DFT results

Sc3Ti (#194) | r2SCAN | permittivity at 633 nm (ε1): -0.57 | permittivity at 633 nm (ε2): 23
ScCoIn (#63) | r2SCAN | permittivity at 633 nm (ε1): 5.7 | permittivity at 633 nm (ε2): 15
Pt5AgGe (#123) | r2SCAN | permittivity at 633 nm (ε1): -13 | permittivity at 633 nm (ε2): 22
La2NiPd3As4 (#115) | r2SCAN | permittivity at 633 nm (ε1): 3.2 | permittivity at 633 nm (ε2): 13
Ni3Be2Si2 (#160) | r2SCAN | permittivity at 633 nm (ε1): -8.9 | permittivity at 633 nm (ε2): 12
CaNi4Ga4 (#137) | r2SCAN | permittivity at 633 nm (ε1): -4.7 | permittivity at 633 nm (ε2): 14
Sc3NiAg (Fmmm) | r2SCAN | permittivity at 633 nm (ε1): -4.1 | permittivity at 633 nm (ε2): 12
Zr6C2N (#162) | r2SCAN | permittivity at 633 nm (ε1): 1.6 | permittivity at 633 nm (ε2): 14
Pd3AuSb8 (#148) | r2SCAN | permittivity at 633 nm (ε1): 0.58 | permittivity at 633 nm (ε2): 37
RaNbO3 (Pm-3m) | r2SCAN | permittivity at 633 nm (ε1): -0.71 | permittivity at 633 nm (ε2): 0.28
Pd2CuAu (#123) | r2SCAN | permittivity at 633 nm (ε1): -9.5 | permittivity at 633 nm (ε2): 16
In2GaSn2 (#12) | r2SCAN | permittivity at 633 nm (ε1): -46 | permittivity at 633 nm (ε2): 21
LuRh4B4 (#142) | r2SCAN | permittivity at 633 nm (ε1): 3.5 | permittivity at 633 nm (ε2): 21
Rh2TaAl (#139) | r2SCAN | permittivity at 633 nm (ε1): 14 | permittivity at 633 nm (ε2): 20
ScPd6Bi (#123) | r2SCAN | permittivity at 633 nm (ε1): 4.5 | permittivity at 633 nm (ε2): 28
BaHf2N3 (Immm) | r2SCAN | permittivity at 633 nm (ε1): 3.1 | permittivity at 633 nm (ε2): 3.9
Hf4Al2CN (#164) | r2SCAN | permittivity at 633 nm (ε1): 4.2 | permittivity at 633 nm (ε2): 15
VIr5 (Cmmm) | r2SCAN | permittivity at 633 nm (ε1): -13 | permittivity at 633 nm (ε2): 44
BaCa3Pt (Pmn21) | r2SCAN+rVV10 | permittivity at 633 nm (ε1): -7.6 | permittivity at 633 nm (ε2): 8.1
Hf4RuIr3 (#139) | r2SCAN | permittivity at 633 nm (ε1): 1.1 | permittivity at 633 nm (ε2): 16
Mg4Pd5Sn6 (R3m) | r2SCAN | permittivity at 633 nm (ε1): -9.7 | permittivity at 633 nm (ε2): 8.3
Zr4InC2Se (#187) | r2SCAN | permittivity at 633 nm (ε1): 2.8 | permittivity at 633 nm (ε2): 18
Zr8O3N2 (#12) | r2SCAN | permittivity at 633 nm (ε1): 4.8 | permittivity at 633 nm (ε2): 17
Ba2Pd6AlSn (#12) | r2SCAN | permittivity at 633 nm (ε1): 2.6 | permittivity at 633 nm (ε2): 19